DFT results

At the DFT-PBEsol level, Li3As in Pm-3n shows a calculated band gap of 0.9 eV.
According to MACE-MPA-0 (machine-learned potential), GaIrTiSr in F-43m has a mean atomic volume of 18 A^3/atom.
At the DFT-PBEsol level, Au2VNb in P4/mmm (under biaxial strain of +1.5% in the (110) plane) (remark: without LO-TO splitting) shows a maximum zone-center phonon frequency (no LO-TO splitting) of 216 cm-1.
According to MS1, Ag2ScLaF8 in I4/mmm has a calculated band gap of 3.0 eV.
At the GFN1-xTB (tight binding) level, GeSiC2 in P-6m2 (+0.5% uniaxial strain along [11-20]) (remark: without LO-TO splitting) shows a maximum zone-center phonon frequency (no LO-TO splitting) of 876 cm-1.
At the DFT-r2SCAN level, AuNi5 in P4/mmm shows an electronic DOS in a window of about ±0.2 eV centered on the Fermi energy of 1.210 states/eV per atom, a DOS spin polarization near E_F of -73.78 % and a largest single-site spin moment (m_max) of 0.800 μ_B.
At the DFT-PBEsol level, PdPtTe3S in P3m1 shows an electronic DOS in a window of about ±0.2 eV centered on the Fermi energy of 0.513 states/eV per atom.
According to SevenNet-l3i5+D3(BJ) (machine-learned potential), MgBi2Te4 in R-3m (+1.2% shear strain between [0001] and [1-100]) has a lowest optical-branch frequency at the BZ center (negative for an imaginary mode) of 31.20 cm-1.
At the rev-vdW-DF2 level, SiTe in Cmc21 (-3% biaxial (010) strain at constant perpendicular cell length) shows an elastic strain energy of 17.40 meV per atom and an average of the two in-plane principal stresses (tension taken as positive) of -3.497 GPa.
According to DFT-r2SCAN, MnMg3Se2Te2 in R3m (remark: not the ground state) has a lowest optical-branch frequency at the BZ center (negative for an imaginary mode) of 30.67 cm-1.
At the BLYP level, CoCrSe2 in P-31m shows an electronic DOS in a window of about ±0.4 eV centered on the Fermi energy of 0.716 states/eV per atom, a DOS spin polarization near E_F of 6.00 % and a largest single-site spin moment (m_max) of 3.274 μ_B.
According to DFT-PBEsol, CdY2PbO6 in R3 (remark: without LO-TO splitting) has a maximum zone-center phonon frequency (no LO-TO splitting) of 565 cm-1.
According to DFT-HSE06, ScInSb2Te6 in Imm2 (remark: doubtful: it relaxed to a cell whose proportions differ from the given one's by over 8%) has a formation energy from the elements of -0.3 eV atom⁻¹.
According to optB86b-vdW, ordered Ga0.6Al0.4Sb in C2 has a calculated band gap of 0.5 eV. Measurements on Ga0.6Al0.4Sb (alloy, F-43m) find a band gap of 1.16 eV (300 K, cast ingot, p-type 8.6e17 to 2.8e18 cm-3, optical).
According to HISS, TaAgZnIn in P4mm (on the lattice of ZrAgZnIn) has a calculated band gap of 0.0 eV.
At the DFT-PBEsol level, γ-MoC (under biaxial strain of +1% in the (0001) plane) shows a lowest optical-branch frequency at the BZ center (negative for an imaginary mode) of 539.2 cm-1.
According to DD-r2SCANH, Fr2NaH3 in I4/mmm has a calculated band gap of 4.5 eV.
According to DFT-PBEsol, PtRu3La2 in R-3m has a lowest optical-branch frequency at the BZ center (negative for an imaginary mode) of 82.67 cm-1.
According to PET-MAD-S 1.6+D3(BJ) (machine-learned potential), MgAl2Te4 in R-3m (remark: without LO-TO splitting) has a maximum zone-center phonon frequency (no LO-TO splitting) of 409 cm-1.
According to DFT-r2SCAN, InZnSc2 in P4/mmm has a mean atomic volume of 20 A^3/atom.
According to DFT-PBEsol, PtZrF6 in R-3 (remark: without LO-TO splitting) has a maximum zone-center phonon frequency (no LO-TO splitting) of 603 cm-1.
According to DFT-PBEsol, Al4Cu3W in Cmmm has an electronic DOS in a window of about ±0.2 eV centered on the Fermi energy of 0.325 states/eV per atom, a G_VRH of 67.68 GPa, an isotropic Young's modulus in the Voigt–Reuss–Hill (VRH) scheme of 176.5 GPa, a Poisson's ratio (Voigt–Reuss–Hill average) of 0.304, a longitudinal acoustic velocity (polycrystalline average) of 5.677 km/s and a v_t (polycrystal) of 3.015 km/s.
At the DFT-PBEsol level, Mg4SnSiO8 in F-43m shows a mean atomic volume of 10 A^3/atom.
At the DFT-r2SCAN level, ordered In0.5Al0.5P in P3m1 (under biaxial strain of -1.5% in the (0001) plane) shows an elastic strain energy of 5.699 meV per atom and an average of the two in-plane principal stresses (tension taken as positive) of -2.699 GPa.
At the DFT-r2SCAN level, AlGaMgSeS2Te in P1 (under biaxial strain of -1.6% in the (001) plane) shows a mean atomic volume of 25 A^3/atom.
According to DFT (LDA), rock salt GaTe in Fm-3m (under biaxial strain of +1.5% in the (001) plane) has an electronic DOS in a window of about ±0.2 eV centered on the Fermi energy of 0.402 states/eV per atom, an average band velocity magnitude at E_F of 11.29 10⁵ m/s, an elastic strain energy of 3.599 meV per atom and an average of the two in-plane principal stresses (tension taken as positive) of 1.644 GPa.
At the SG4 level, Sr3AsBr3 in Pm-3m (remark: without LO-TO splitting) shows a maximum zone-center phonon frequency (no LO-TO splitting) of 150 cm-1.
At the DFT-HSE06 level, Mg3GaN3 in P4/mmm shows a B_0 of 106 GPa.
At the DFT-PBEsol level, Sn2SrSb2 in R-3m (same cell size and shape as SrAl2Sb2) shows an electronic DOS in a window of about ±0.2 eV centered on the Fermi energy of 0.356 states/eV per atom.
According to DFT-r2SCAN, GaTlPAs in R3m has a mean atomic volume of 25 A^3/atom.
According to DFT (LDA), Zn3AsBr2Cl in Pm has a hole effective mass m_h* harmonically averaged over directions of 0.266 mₑ.
At the DFT-HSE06 level, Ba3SrHf2Se6S2 in C2 (remark: doubtful: it includes the strain energy of another functional's geometry) shows a mixing energy relative to Ba3SrHf2S8 and Ba3SrHf2Se8 in the C2 structure of -15.00 meV per atom.